Calculated properties

At the r2SCAN with HSE06 band edges level, Si replacing vanadium (Si_V) in ScVO₄ (#63) (remark: further charges may be stable) shows a zero phonon line (electron capture at charge 0) of 3.24 eV, a relaxation energy (electron capture at charge 0) of 1.48 eV, a mean phonon energy (electron capture at charge 0) of 61 meV, a lower bound on the Huang Rhys factor (electron capture at charge 0) of 24.1, a classical barrier to nonradiative capture (electron capture at charge 0) of 0.52 eV and an emission peak if radiative (electron capture at charge 0) of 1.76 eV.